Calculated properties

## ordered Ga0.625Al0.375N (Cm, No. 8), +2% strain applied along the [001] axis
PBEsol results
lattice constant a: 10.30 Å
cell parameter along the b axis: 6.282 Å
unit-cell edge length c: 7.637 Å
ρ_calc: 5.052 g/cc
average nearest-neighbor distance ⟨d_NN⟩: 1.918 Å
d_min(Ga–first shell): 1.932 Å

## Ga3Al2N2Sb3 (Imm2, No. 44)
PET-MAD-S 1.6 (machine-learned potential) results
atomic volume: 20.3 Å3/atom

## rocksalt TlBr (Fm-3m, No. 225)
rSCAN results
ν_H: 0.351
v_L (polycrystal): 2.108 km/s
polycrystalline transverse sound velocity: 1.009 km/s
Debye temperature from elastic constants: 101.4 K
experiment: TlBr (CsCl type, Pm-3m): Poisson's ratio = 0.323 (single crystal, 298 K, Hill average of single-crystal constants, ultrasonic pulse), longitudinal speed of sound = 2.142 km/s (single crystal, 298 K, Hill average of single-crystal constants, ultrasonic pulse), transverse speed of sound = 1.096 km/s (single crystal, 298 K, Hill average of single-crystal constants, ultrasonic pulse); TlBr (cubic, Pm-3m): Debye temperature = 116 K (single crystal)

## tetragonal perovskite KNbO3
PBEsol results
remark: doubtful
hole effective mass m_h* harmonically averaged over directions: 1.434 m₀